Computed values

| Formula | Symmetry | Case | Theory | Remark | Result | observed |
|---|---|---|---|---|---|---|
| tetragonal Mg3CdCu8 | No. 115 | neutral copper-site vacancy (site 1 of 2), calculated in a cell of 24 atoms | r²SCAN | - | average displacement of first-nearest-neighbor atoms away from the defect site -0.032 Å; greatest distance moved by any host atom 0.046 Å | - |
| Ba2CeSnO6 | P4/mmm | - | PBEsol | - | heat of formation -2.74 eV/atom | - |
| cubic Sr2ZrSnO6 | No. 225 | - | rigid-ion Morse (force field) | - | G_VRH 94.83 GPa; aggregate Young's modulus Y (VRH) 239.1 GPa; c11 330.8 GPa; c12 84.53 GPa; c44 79.54 GPa; isotropic Poisson ratio (VRH) 0.261 | - |
| calcite-type GaBO3 | R-3c | N substituting for O, 16.7% N | PBE | - | unit-cell edge length a 4.680 Å; c 14.52 Å; average distance from the dopant site to its nearest neighbor 1.465 Å; atomic volume change ΔΩ/Ω_0 2.386 % | - |
| In3GaAl2N6 | P3m1 | - | PBEsol | - | unit-cell edge length a 3.327 Å; c 16.32 Å | - |
| rhombohedral InScZnO4(11-20) slab | No. 160 | thickness t = 3.4 Å | PBEsol | - | mean nearest-neighbor separation 1.960 Å; slab thickness d between the centres of the outermost atoms 2.580 Å; min. internuclear distance 1.891 Å | - |
| cubic Ge3N4 | No. 220 | neutral nitrogen-site vacancy, calculated in a cell of 28 atoms | PBE+D3(BJ) | - | total spin magnetic moment of the cell 0.930 Bohr magnetons; largest atomic spin magnetic moment 0.198 Bohr magnetons | - |
| rhombohedral Bi(11-20) slab | - | thickness t = 9.2 Å | PBEsol | doubtful | average DOS within approximately ±0.2 eV of the Fermi level 0.243 states/eV per atom | - |
| trigonal SrGa2H2(11-20) slab | No. 164 | thickness t = 8.9 Å | PBE+rVV10L | doubtful: it includes the strain energy of another functional's geometry | surface energy γ 1.08 J/m^2 | - |
| Cr2ICl2Br3 | - | nanosheet | MS2 | - | reciprocal of the direction-averaged inverse hole effective mass 5.613 m_e; largest atomic spin magnetic moment 2.743 Bohr magnetons | - |
| monoclinic Ge2STe | No. 8 | - | RPBE | - | calculated largest gap near E_F 0.705 eV; calculated energy separation between the highest filled and lowest empty states 0.705 eV | - |
| MnV3Al2B4 | Cm | - | MACE-MPA-0 (machine-learned potential) | - | volume per atom 10.0 Å3/atom | - |
| rhombohedral AlCu | No. 166 | neutral aluminum-site vacancy, 32-site supercell, μ_Cu at the Cu-rich limit | r²SCAN | doubtful: it includes the strain energy of another functional's geometry | defect formation energy 1.14 eV | - |
| trigonal NbWMo | No. 156 | neutral molybdenum-site vacancy, 27-atom cell, μ_i = μ_i(pure element) | r2SCAN+D3(BJ)-ATM | doubtful: it includes the strain energy of another functional's geometry | defect formation energy 4.44 eV | - |
| monoclinic NaLiY2Se4(010) slab | No. 12 | thickness t = 10.1 Å | PBEsol | - | electron affinity (EA) 3.30 eV | - |
| rutile RuO2(100) slab | - | thickness t = 11.2 Å | PBEsol | - | workfunction 5.69 eV | RuO2 (P42/mnm): work function = 4.95 eV (uniformly oxidised above 600 C) |
| theta-Al2O3(100) slab | - | thickness t = 11.6 Å | HSE06+D3(BJ) | - | ionization potential (IP) 8.22 eV | - |
| rhombohedral HfGeSi4N8 | No. 160 | - | PET-OMAD-S (machine-learned potential) | - | heat of formation -0.94 eV/atom | - |
| trigonal CoPdNi | No. 156 | silver-for-nickel substitution, 25% Ag doping | PBEsol | - | average DOS within approximately ±0.4 eV of the Fermi level 1.187 states/eV per atom; spin polarisation of the electronic states near the Fermi level -67.42 %; total spin magnetic moment of the cell 10.11 Bohr magnetons; largest atomic spin magnetic moment 1.831 Bohr magnetons | - |
| rhombohedral GeSi3C3Sn(11-20) slab | No. 160 | thickness t = 8.4 Å | MACE-MPA-0 (machine-learned potential) | - | surface energy γ 0.97 J/m^2 | - |
| hcp Ir | P63/mmc | - | r²SCAN | - | average DOS within approximately ±0.4 eV of the Fermi level 1.162 states/eV per atom | - |
| monoclinic Sn3Ge3Se2STe3 | No. 8 | - | PBEsol | - | shear sound speed (polycrystalline) 2.167 km/s; Debye temperature from elastic constants 241.2 K | - |
| BiSbSe3 | - | neutral selenium-site vacancy (next to 3 Bi and 3 Sb) in a sheet, calculated in a cell of 35 atoms | HSEsol | - | calculated largest gap near E_F 1.158 eV; calculated energy separation between the highest filled and lowest empty states 1.158 eV | - |
| hexagonal Sc2In | No. 194 | - | PBEsol | - | volume per atom 22.2 Å3/atom | - |